Simulation summary

Formula, System, Theory, Remark, Reaction energy [eV]
"dangling bond on an As atom bonded to two Ga and one Al, close to the interface of As-terminated GaAs(001) with Al2O3", "1.0 Å into the GaAs from interface 2, the lower As-terminated (001) face of GaAs against Al2O3, total charge 0, reaction: As-H + H′2 → As-H′ + HH′", HISS, one path at one site in one model; not checked against measurements, -0.19